{"compound": "bare Si(001) slab with 2×1 surface periodicity", "system": "reaction Ge2H6(g) → Ge2H5* + H* (dissociative adsorption) at facing atoms of two dimer rows (bare Si and bare Si), A_cell = 2.36 nm²", "method": "HSE06-D3(BJ)//r2SCAN+rVV10", "remark": "its k-points omit Γ, so the gap may be too wide", "computed thin-slab E_g including surface states prior to reaction [eV]": 0.94, "ε_HOMO of the starting slab relative to the vacuum level [eV]": -5.50, "energy of the slab's lowest unoccupied state relative to the vacuum level before reaction [eV]": -4.56}
{"compound": "α-cristobalite SiO₂(101) with 4.9 Si-CH₃ per nm²", "system": "etch step (*O)3Si(CH3) + HF(g) + H2O(g) → (*O)2SiF(CH3) + *OH + H2O(g) (HF breaking the Si-O back bond, with H2O as the proton's relay), A_cell = 1.63 nm²", "method": "HSE06-D3(BJ)//r2SCAN+rVV10", "computed E_g of the thin slab before reaction, surface states included [eV]": 7.36, "position of the slab's highest filled level prior to reaction, with the vacuum level set to zero [eV]": -8.14, "slab LUMO energy vs. vacuum before the reaction step [eV]": -0.78, "computed thin-slab band gap including surface states after the reaction step and removal of any gaseous product [eV]": 7.27, "highest occupied eigenvalue of the reacted slab, referenced to the vacuum level, with no gas-phase products present [eV]": -8.00, "lowest unoccupied orbital energy ε_LUMO of the slab relative to E_vac (post-step, any volatile product removed) [eV]": -0.73}